Calculated properties

According to r2SCAN+rVV10, the etch step (*Si)2(*SiCl)SiCl + ClF(g) → (*Si)2SiClF + *SiCl2 (ClF breaking the Si-Si dimer bond) on Cl-terminated Si(100)-(2×1) (one Cl per dimer atom) (periodic slab with a lateral area of 1.18 nm²) (remark: so low a frequency is only rough) has a lower bound on the wavenumber of the unstable (imaginary) mode at the TS of 70 cm⁻¹.

At the r2SCAN+rVV10 level, the etch step *OH + *OH → *O + H2O(g) (H2O forming from OH and a neighbouring OH; once the site has reacted with 2 HCl) on bare TiO2-terminated tetragonal SrTiO3(001) (lateral cell area of 1.21 nm²) shows an ω_imag at the TS, lower bound on its absolute value of 487 cm⁻¹.

At the r2SCAN+rVV10 level, the etch step *Ta + *OH + HBr(g) → *Ta-Br + H2O(g) (HBr turning OH into H2O) on amorphous Ta2O5 with 4.7 OH per nm² (at a site with one Ta that starts bonded to O at 1.86, O at 1.90, O at 1.93, O at 1.97, O at 2.16 and O at 2.17 Å, 1.27 nm² cell) (remark: one patch of a glass that a learned potential made; the saddle covers only a later part of the step; the surface is metastable, as it has a lower form; so low a frequency is only rough) shows a lower bound on the wavenumber of the unstable (imaginary) mode at the TS of 57 cm⁻¹.

According to r2SCAN+rVV10, the etch step (*O)3Si(NH2) + HF(g) → (*O)2SiF(NH2) + *OH (HF breaking the Si-O back bond) on α-cristobalite SiO2(101) with a surface NH2 density of 4.9 nm⁻² (periodic slab with a lateral area of 1.63 nm²) (remark: the saddle covers only a later part of the step; the surface is metastable, as it has a lower form; so low a frequency is only rough) has a lower bound on the wavenumber of the unstable (imaginary) mode at the TS of 83 cm⁻¹.

According to r2SCAN+rVV10, the etch step (*Ge)GeF3 → *GeF + GeF2(g) (GeF2 leaving; once the site has reacted with 2 HF) on H-terminated Ge(100)-(2×1) (one H per dimer atom) (periodic slab with a lateral area of 1.28 nm²) (remark: so low a frequency is only rough) has a lower bound on the wavenumber of the unstable (imaginary) mode at the TS of 144 cm⁻¹.

At the r2SCAN+rVV10 level, the reaction O-Zr(C5H5)(NMe2)2* + H2O → O-Zr(C5H5)(NMe2)(OH)* + HNMe2 (co-reactant's ligand exchange; following O-H* + ZrCp(NMe2)3 → O-Zr(C5H5)(NMe2)2* + HNMe2; the grafted Zr is bonded to two O and one OH of the surface) on hydroxylated monoclinic ZrO2(001) surface bearing 7.5 bridging OH per nm² (periodic cell with a 1.07 nm² cross section) (remark: so low a frequency is only rough) shows a lower bound on the magnitude of the unstable-mode frequency at the transition state of 144 cm⁻¹.

At the r2SCAN+rVV10 level, the etch step *GaBr + HBr(g) → *GaBr-Br + H (on 1 As), where Br is shared with Ga (HBr splitting its H-Br bond; once the site has reacted with 1 HBr) on uncovered GaAs (110) crystal face (periodic slab with a lateral area of 1.35 nm²) (remark: the molecule first splits at other atoms; the saddle covers only a later part of the step; so low a frequency is only rough) shows a lower bound on the wavenumber of the unstable (imaginary) mode at the TS of 83 cm⁻¹.

According to r2SCAN+rVV10, the etch step *Ga + *NH2 + HF(g) → *Ga-F + NH3(g) (HF turning NH2 into NH3; once the site has reacted with 1 HF) on GaN(10-10) with each surface Ga terminated by one F and each surface N by one H (periodic slab with a lateral area of 0.99 nm²) (remark: the saddle covers only a later part of the step; so low a frequency is only rough) has a lower bound on the wavenumber of the unstable (imaginary) mode at the TS of 178 cm⁻¹.

At the r2SCAN+rVV10 level, the reaction CH3(g) + H* → CH4(g) (abstraction by a radical) at a surface Ge atom next to Ge on H-saturated Si(001)-(2×1) surface (periodic cell with a 2.36 nm² cross section) (remark: so low a frequency is only rough) shows a lower bound on the magnitude of the unstable-mode frequency at the transition state of 137 cm⁻¹.